Simulation summary

Within TASK, a V_O–S pair near the orthorhombic Hf0.5Zr0.5O2(100)/amorphous SiO2 heterointerface (depth into orthorhombic Hf0.5Zr0.5O2 from interface 1: 0.7 Å) (remark: one site in one model; a metastable level in HSE06; the defect moves or rebonds away from this site; includes a wider rearrangement of the stack; the same calculation in HSE06 missed its lab check) is found to have a transition level above valence band of orthorhombic Hf0.5Zr0.5O2 (+6/+5) of 2.77 eV and a transition level above valence band of orthorhombic Hf0.5Zr0.5O2 (+5/+4) of 0.43 eV.